Compound & Case & Method & Remark & Formation energy of a hydroxyl with two nearby trapped electrons at the most stable site in charge state -1 [eV] \\
\hline
H_i in amorphous InGaZnO$_{4}$ with a low mass density of 5.53 g/cm³ & 168-atom supercell, sample 8, E$_{F}$ at the CBM, referenced to ½H$_{2}$ & DD-PBE0 & a learned potential made the glass; not checked against measurements; includes a lasting rearrangement of the glass & -0.84 \\